Computed values

Within optB88-vdW//rev-vdW-DF2, CH3NH(ads) → CH2NH(ads) + H(ads) on the Mo(110) surface (remark: the same calculation in rev-vdW-DF2 missed its lab check) is found to have an activation barrier from the adsorbed reactant of 0.73 eV. The reaction MoOCl4 → MoOCl3* + Cl* at a full inhibitor layer of acetylacetone (enol) (bound by Hacac → C5H7O2* + ½ H2; 2.7 per nm²), less one molecule per cell, on bare W(110) (1.48 nm² cell) was studied in r2SCAN+rVV10 (remark: not checked against measurements), where its transition-state energy (relative to the separated reactants) equals -5.16 eV and its activation barrier (from the adsorbed state) equals 0.95 eV. The reaction O-H* + Hf(MeCp)2Me(OMe) → O-Hf(MeCp)2Me* + MeOH (Hf(MeCp)2Me(OMe) = methoxo(methyl)bis(methylcyclopentadienyl)hafnium) on methylated amorphous SiO2 with 2.8 Si-CH3/nm² and 1.4 OH/nm² (model of SiOCH) (slab cell with a surface area of 1.45 nm²) was studied in rev-vdW-DF2//r2SCAN+rVV10 (remark: r2SCAN+rVV10 missed its lab check on barriers; one patch of a glass that a learned potential made; the slab may have a lower form), where its activation barrier (from the adsorbed state) equals 0.55 eV and its transition-state energy (relative to the separated reactants) equals -0.45 eV. Within rev-vdW-DF2, adsorbed O3 on Ir(111) (remark: this method missed its lab check on binding energies; some starts fell apart, so it may be short-lived) is found to have a harmonic free energy of adsorption at 10 Pa (200 °C) of -1.45 eV, a harmonic free energy of adsorption at 10 Pa (300 °C) of -1.21 eV and a harmonic free energy of adsorption at 10 Pa (400 °C) of -0.96 eV. Within optB88-vdW//rev-vdW-DF2, the reaction 11/4 IrSi(s) + IrF6(g) → 5/4 Ir3Si(s) + 3/2 SiF4(g) (remark: this method missed its lab check, putting depositions too far uphill) is found to have an electronic reaction energy of -11.60 eV, a reaction free energy with each gas at 1 bar (200 °C) of -11.85 eV, a reaction free energy with each gas at 1 bar (300 °C) of -11.91 eV and a reaction free energy with each gas at 1 bar (400 °C) of -11.96 eV. An isolated 0.77 nm thick (111) slab of cubic rhodium aluminide (Pm-3m, cubic) (thickness 9 atomic layers, two Al-terminated surfaces, T = 300 K, I ∥ [10-1]) was studied in PBEsol on rescaled r2SCAN geometries (remark: not checked against measurements), where its ballistic conductance per width (Fermi level shifted by -0.2 eV) equals 6.19 G₀/nm, its ballistic conductance per width (Fermi level shifted by -0.1 eV) equals 5.73 G₀/nm, its ballistic conductance per width (Fermi level shifted by +0.1 eV) equals 5.84 G₀/nm and its ballistic conductance per width (Fermi level shifted by +0.2 eV) equals 6.21 G₀/nm. The hydrogen–fluorine complex (H_i–F_i) in alpha-gallium(III) nitride (charge 0, Cs symmetry, atom: the defect's F, with 1 H, 3 Ga and 5 N as neighbours) was studied in r²SCAN, where its single-atom (Einstein) wavenumber (stiffest axis, with all other atoms held) equals 463 cm-1, its single-atom (Einstein) wavenumber (middle axis, with all other atoms held) equals 390 cm-1 and its single-atom (Einstein) wavenumber (softest axis, with all other atoms held) equals 372 cm-1. hexagonal ruthenium metal (P63/mmc, hexagonal) (under [10-10] uniaxial compressive stress) was studied in r²SCAN, where its true compressive stress (at 0.8% compressive strain) equals 4.18 GPa, its true compressive stress (at 2% compressive strain) equals 10.9 GPa, its true compressive stress (at 4% compressive strain) equals 23.2 GPa, its true compressive stress (at 6% compressive strain) equals 36.5 GPa, its true compressive stress (at 8% compressive strain) equals 49.9 GPa and its true compressive stress (at 10% compressive strain) equals 61.5 GPa. Within ωB97M-V//ωB97X-D3(BJ), SiOI⁻ formation by gas-phase elimination of atomic I from SiOI2⁻ (remark: not checked against measurements) is found to have a dissociation energy at 0 K of 1.36 eV. the reaction Mo(NH3)(CO)2* → Mo(NH2)(CO)2* + H* on Mo/N-terminated β-Mo2N(001) was studied in harmonic transition-state theory on rev-vdW-DF2 (remark: this method missed its lab check on barriers; the surface itself rearranges), where its log10 of the forward rate constant in s⁻¹ (200 °C) equals 1.1, its log10 of the forward rate constant in s⁻¹ (300 °C) equals 2.8, its log10 of the forward rate constant in s⁻¹ (400 °C) equals 4.1 and its log10 of the backward rate constant in s⁻¹ (300 °C, per site at unit coverages) equals -2.7. Within one-shot HSE06 on r2SCAN+rVV10 orbitals and geometries, a freestanding ZrO2 membrane with (-101) faces and 8 cation layers, derived from the monoclinic P21/c polymorph (1 HF(ads) per side per cell, cell area 35 Å²) (remark: not checked against measurements; sensitive to the arrangement of H; the k-mesh can miss a band edge) is found to have an ionisation energy (mean of both faces) of 8.36 eV, an electron affinity (mean of both faces) of 2.91 eV and a calculated band gap (counting any surface states) of 5.45 eV. Within HSE, interstitial Ta in monoclinic HfO2 (P21/c) (net spin 1 μB at charge -2 and 0 μB at charge -3) (remark: one charge is never the lowest (negative U); the host also self-traps holes; such energies were too low in their lab check) is found to have a vertical emission energy if radiative (hole capture at charge -3) of 4.82 eV. Within rev-vdW-DF2, EtCp–SiI2 bond cleavage in adsorbed cyclo[C(CH2CH3)(SiI2)CHCHCHCH] on Si-terminated CoSi2(111) (both fragments adsorbed) (remark: not checked against measurements) is found to have a reaction energy (each species adsorbed separately) of -0.34 eV. the gas-phase dissociative ionization e⁻ + As(tBu) → As + tBu⁺ + 2 e⁻ was studied in CCSD(T)//ωB97X-D3(BJ) (remark: not checked against measurements), where its thermochemical threshold energy at 0 K equals 8.81 eV. Within ωB97M-V//ωB97X-D3(BJ), NH3⁺ formation by elimination of neutral TiCl4 from gas-phase TiCl4(NH3)⁺ (remark: not checked against measurements) is found to have a dissociation energy at 0 K of 0.91 eV. Within r2SCAN on r2SCAN+rVV10 geometries, a C atom (in CH3; bonded to 3 H, and to Ge of the surface) of reacted InMe3 (split into C2H6In (on Ge) and CH3 (on Ge)) on pristine p(2×2)-reconstructed Ge(100) with buckled dimers (coverage = 0.78/nm2) (remark: other products may be lower) is found to have a Bader charge of C (ground state) of -0.34 e, a Bader charge of C (with the core hole, counting its charge) of -1.20 e and an adsorbate's gain of Bader electrons with the core hole (which overstates the charge transfer) of 0.40. Within HSE, an interstitial tantalum atom (Ta_i) in diamond cubic elemental silicon (charge +1, spin 1, about C3v symmetry, nucleus: Si with 4 Si at 2.33 to 2.44 Å and 1 Ta at 2.49 Å, 2.49 Å from the atom with the most spin, mean of 3 alike) (remark: the ground state is unsure; sensitive to the k-mesh; the isotropic part lacks core polarization) is found to have an isotropic ²⁹Si hyperfine coupling a of 11.2 MHz and an axial ²⁹Si hyperfine coupling b (A∥ = a + 2b) of 0.85 MHz. Within ωB97M-V/SMD//B3LYP-D4 with no outer waters, [RhCl5(H2O)]2- in aqueous media (octahedral, S = 0) is found to have an intrinsic atomic orbital charge on Rh of 0.96 e, a mean intrinsic atomic orbital charge per Cl ligand of -0.62 e, an intrinsic atomic orbital charge on the water ligand of 0.14 e and an intrinsic atomic orbital charge on the most positive H of 0.422 e. Within HSE06 on r2SCAN geometries, a Ga atom (bonded to 5 O; 2.78 Å from the defect) at interstitial H (charge -1; as a hydroxyl; nearest metals Ga at 2.2 Å, Zn at 2.4 Å, In at 2.7 Å, Ga at 2.8 Å and Zn at 2.9 Å) in low-density non-crystalline InGaZnO4 (mass density 5.53 g/cm³) (remark: such values missed their lab check; a learned potential made the glass; metals trap two of the electrons, and in HSE06 such forms are almost never as stable as charge +1; includes a lasting rearrangement of the glass) is found to have a quadrupole coupling C_Q of ⁷¹Ga of -6.8 MHz. the third transition state in the aqueous oxidation of the Si-Si bond of SiH2(OH)-SiH2CH3 (a cluster model of carbon-doped silicon) by peracetic acid (3 further explicit waters, etchant at 1 mol/L, multistep oxidation; at this point: 2 Si-O bonds form, Si-Si breaks and O-O breaks) was studied in B3LYP-D4/C-PCM, where its Si-Si distance (bond to the leaving group) equals 2.453 Å, its magnitude of the imaginary frequency equals 496 cm-1, its Si-O distance (forming bond) equals 2.888 Å and its angle between the forming bond and the bond to the leaving group equals 100 degrees. Ni on Au's site in Au (Fm-3m) was studied in GGA-PBEsol (remark: this method missed its lab check), where its change in formation energy at a hydrostatic volume change of -1.5% equals -102 meV, its change in formation energy at a hydrostatic volume change of +1.5% equals 94 meV, its change in formation energy at -2% biaxial strain in the (111) plane equals -99 meV, its change in formation energy at +2% biaxial strain in the (111) plane equals 71 meV, its change in formation energy at -1% strain under uniaxial stress along [100] equals -4 meV and its change in formation energy at +1% strain under uniaxial stress along [100] equals 5 meV. an (010)-oriented 180° domain boundary in polar orthorhombic Hf0.5Zr0.5O2, space group Pca2_1 (with the tetragonal pattern kept and the polar layers in register, cations ordered in planes that alternate along b) was studied in GGA-PBEsol (remark: not checked against measurements), where its wall energy equals 351.6 mJ/m², its barrier for the whole wall to move one step (with oxygen staying in its cation tetrahedron) equals 46.9 mJ/m² and its change in polarization across the wall (with oxygen staying in its cation tetrahedron) equals 109.1 μC/cm². a free-standing (110) slab of polar orthorhombic (Pca21) Hf0.5Zr0.5O2 with 4 cation layers (P ∥ c, alternating Hf/Zr planes, unpassivated) was studied in HSE06 on r2SCAN+rVV10 geometries (remark: this method missed its lab check; the k-mesh can miss a band edge), where its ionisation energy (from the bulk band edge, mean of both faces) equals 6.86 eV. An ordered alloy with Al on 1 of 4 Ga sites in GaAs (F-43m) (neutral Ga3AlAs4 cell of symmetry P-43m, in tension along [111], other stresses relaxed) was studied in r²SCAN, where its volume change (at 15% tensile strain) equals 11.7 %, its volume change (at 16.2% tensile strain) equals 12.9 %, its volume change (at 16.9% tensile strain) equals 13.5 % and its volume change (at 17.5% tensile strain) equals 14.2 %.